Compound, Theory, Result
NHNH(a) → 2 NH(a) over Rh(111), RPBE//rev-vdW-DF2, activation energy from the adsorbed reactant 0.89 eV; TS energy vs. gas-phase reactant -0.19 eV
the reaction CH2NHC* → CH2NC* + H* on Si-terminated CoSi2(111), RPBE//rev-vdW-DF2, activation energy from the adsorbed reactant 1.44 eV